HSE gives the point defect Al_Y in C-type Y2O3 (charge +1, spin 1/2, on the Y site with 6 O at a mean 2.28 Å, about C1 symmetry, nucleus: Y with 6 O at 2.23 to 2.40 Å, 2.34 Å from the atom with the most spin) (remark: the isotropic part lacks core polarization) an isotropic ⁸⁹Y hyperfine coupling a of 5.37 MHz and an axial ⁸⁹Y hyperfine coupling b (A∥ = a + 2b) of -0.16 MHz.
PBEsol on HSE06 geometries predicts that the Y_Ti–Y_Ti pair in anatase TiO2 (charge -1, spin 1/2, about C1 symmetry, nucleus: Y with 6 O at 2.10 to 2.28 Å, part of the defect, 4.64 Å from the atom with the most spin) (remark: the isotropic part lacks core polarization) has an isotropic ⁸⁹Y hyperfine coupling a of 0.29 MHz and an axial ⁸⁹Y hyperfine coupling b (A∥ = a + 2b) of -0.02 MHz.
r²SCAN on HSE06 geometries gives the point defect Y_Sn in tetragonal rutile SnO2 (charge 0, spin 1/2, about Cs symmetry, nucleus: Y with 6 O at 2.13 to 2.38 Å, part of the defect, 2.38 Å from the atom with the most spin) (remark: the isotropic part lacks core polarization) an isotropic ⁸⁹Y hyperfine coupling a of 4.12 MHz and an axial ⁸⁹Y hyperfine coupling b (A∥ = a + 2b) of 0.20 MHz.